With r2SCAN-L, we obtain for monoclinic Nb3WNi4Ge4 (Pm, No. 6) (remark: doubtful: it includes the strain energy of another functional's geometry) an energy of mixing from NbNiGe and WNiGe in the Pnma structure of -6.539 meV/atom.